Within GGA-PBEsol, the lanthanum gallium telluride La2GaTe (R-3m, rhombohedral) (remark: without LO-TO splitting) is found to have a highest optical phonon frequency at Γ of 159 cm^-1. Ba2Ag (P-3m1) was studied in GGA-PBEsol (remark: without LO-TO splitting), where its highest optical phonon frequency at Γ equals 94 cm^-1. Within GGA-PBEsol, CaCuSn intermetallic (P-62m, hexagonal) (remark: without LO-TO splitting) is found to have a highest optical phonon frequency at Γ of 203 cm^-1. W2Mo5 (I4/mmm) was studied in GGA-PBEsol (remark: without LO-TO splitting), where its highest optical phonon frequency at Γ equals 263 cm^-1.